Calculations on the (100) surface of Au4In2SnSb in I4/mmm (8.4 Å film) with HSE06 (remark: doubtful) yield an electron work function of 4.3 eV.
Calculations on the (100) surface of VPtGa in I4mm (9.7 Å film) with HISS yield an electron work function of 4.3 eV.
With PBEsol, we obtain for a Hf2Pt2InSb(110) slab in I-42d (8.9 Å film) an electron work function of 4.3 eV.
With MS1, we obtain for a Sc4Pd2AuGa(10-10) slab in R-3m (4.0 Å film) an electron work function of 3.2 eV.
Calculations on the (10-10) surface of Mg6RhBi2 in P-62m (7.0 Å film) with r²SCAN (remark: doubtful) yield an electron work function of 3.8 eV.
Calculations on a Hf2GaN(11-20) slab in R3m (4.8 Å film) with PBEsol yield an electron work function of 3.5 eV.
With r²SCAN, we obtain for a Cu7In6(10-11) slab in R-3m (13.3 Å film) an electron work function of 4.2 eV.
Calculations on the (010) surface of YbFeGe in C2/m (6.1 Å film) with PBEsol yield an electron work function of 3.8 eV.
With HISS, we obtain for a SrAgCu2Sb2(10-10) slab in P-3m1 (15.2 Å film) (remark: doubtful) an electron work function of 4.7 eV.
Calculations on an IrCuZnGa(100) slab in I-4m2 (3.8 Å film) with HSE06 (remark: doubtful) yield an electron work function of 4.2 eV.
Calculations on a PtPd5(11-20) slab in P-6m2 (8.2 Å film) with r2SCAN+SOC yield an electron work function of 4.8 eV.
With HSE06, we obtain for an Ir3Zn2(10-11) slab in R-3m (9.4 Å film) an electron work function of 4.9 eV.
With HISS, we obtain for a Sc2NO(001) slab in C2/c (8.9 Å film) an electron work function of 1.8 eV.
Calculations on a BaPtGa(100) slab in P4/nmm (9.3 Å film) with HSE06 yield an electron work function of 2.8 eV.
With PBEsol, we obtain for the (100) surface of Ru2O5 in C2/m (7.7 Å film) an electron work function of 5.5 eV.
Calculations on a CeRu2P2(100) slab in I4/mmm (8.0 Å film) with TASK yield an electron work function of 3.5 eV.
Calculations on the (001) surface of V2W5 in C2/m (13.7 Å film) with HSE06 yield an electron work function of 3.9 eV.
Calculations on a zircon-type GdCrO4(110) slab (10.1 Å film) with r²SCAN yield an electron work function of 5.0 eV.
With GAM, we obtain for a MoInO4(010) slab in Cmmm (13.6 Å film) an electron work function of 4.8 eV.
Calculations on a (001) film of HfNb6Mo2 (about 9 Å thick (on the ordered crystal's own axes), with Ti for the outermost Nb) with r²SCAN yield an electron work function of 3.4 eV.
With r²SCAN, we obtain for a Sc5RhGa4(101) slab in P4/mmm (12.9 Å film) an electron work function of 3.5 eV.
With LDA, we obtain for an YNbAsO(100) slab in P4/nmm (9.8 Å film) an electron work function of 3.9 eV.
Calculations on a sheet of NbMo4SSe9 with PBEsol (remark: doubtful) yield an electron work function of 5.5 eV.
With r²SCAN, we obtain for an Y5Ir4In(110) slab in P4/mmm (9.4 Å film) an electron work function of 3.6 eV.
With HSEsol, we obtain for a Nb5Al(010) slab in Cmmm (20.4 Å film) an electron work function of 5.0 eV.
With PBEsol, we obtain for the (010) surface of Sr2IrAuIn4 in Amm2 (9.0 Å film) an electron work function of 3.5 eV.
With mBEEF, we obtain for a (110) film of Sr2Ir (about 8 Å thick, with Co for the outermost Ir) (remark: doubtful) an electron work function of 2.8 eV.
With r²SCAN, we obtain for a TiTa2W4(001) slab in C2/m (21.3 Å film) an electron work function of 4.1 eV.
Calculations on a CaZn4Al2(101) slab in I4/mmm (12.3 Å film) with HSE06 yield an electron work function of 4.4 eV.
Calculations on the (001) surface of HfNi4P2 in P42/mnm (3.5 Å film) with r2SCAN+rVV10 yield an electron work function of 4.7 eV.
With PBEsol, we obtain for the (110) surface of PtAg2Cu3 in Pmmm (8.8 Å film) an electron work function of 4.9 eV.
With GAM, we obtain for a sheet of Sb4S2SeTe3 in Cm (3 layers) (remark: doubtful) an electron work function of 5.9 eV.